Q: What does MS2 give for Cd2SeTe in #123?
A: The theoretical band gap is 0.00 eV.

As measured, TiO2 (anatase, I41/amd) has a band gap of 3.2 eV (bulk value).
Task: estimate the rSCAN result for TiO2 in P3121.
Answer: theoretical band gap 3.77 eV

Task: estimate the PBEsol result for AuInO2 in #166 (-3% [11-20] uniaxial strain).
Answer: theoretical band gap 0.00 eV

Q: What does HSE06@PBE give for GeSi3C4 in #156 (+0.75% [0001] uniaxial strain)?
A: The theoretical band gap is 2.87 eV.

Task: estimate the PBE+D3(BJ) result for MgSn3Zn2O6 in #6 (-1% biaxial strain parallel to (001)).
Answer: theoretical band gap 1.33 eV

Q: What does LDA give for PtPdSe2S2 in #4 (+3% axial strain along [100] at fixed cross-section) (remark: doubtful: it relaxed to a cell whose proportions differ from the given one's by over 8%)?
A: The theoretical band gap is 0.00 eV.

Q: What does PBEsol give for ScPdZn in #63?
A: The theoretical band gap is 0.00 eV.

Task: estimate the optB88-vdW result for MgZr11Si8 in #83 (at the lattice parameters of MgTi11Si8).
Answer: theoretical band gap 0.00 eV